Computed values

| compound | symmetry | method | result |
|---|---|---|---|
| Sc3Cu4Si2B2 | Immm | r²SCAN | density 5.27 g/cm³; energy above competing phases 164 meV/atom; cohesive energy 4.95 eV/atom; states at Fermi level 0.39 per eV per atom |
| Y(OH)F2·H2O | Pnma | r2SCAN+rVV10 | density 3.79 g/cm³; cohesive energy 4.88 eV/atom |
| Sr3Ca9La6Os2 intermetallic | P-6m2 | r²SCAN | density 3.64 g/cm³; cohesive energy 3.24 eV/atom |
| SmRu5 intermetallic | P6/mmm | GGA-PBE | shear modulus 42.1 GPa; Young's modulus 118 GPa |
| NiCo3Fe2O8 (nickel cobalt iron oxide) | C2/m | r²SCAN | largest atomic moment 3.52 μB; magnetisation 0.43 T; lead of parallel spins over the best other order -145 meV per magnetic atom |
| CdFeVO5 (cadmium iron vanadium oxide) | C2/c | r2SCAN+U | calculated least direct gap 2.28 eV |
| RbCuHfTe3 (rubidium copper hafnium telluride) | Cmcm | r2SCAN+rVV10 | volume 29.9 Å³ per atom |
| orthorhombic CaVO3 | Pnma | r²SCAN | largest atomic moment 0.82 μB; magnetisation 0.22 T; size of the spin polarisation at Fermi level 100 %; lead of parallel spins over the best other order 4 meV per magnetic atom |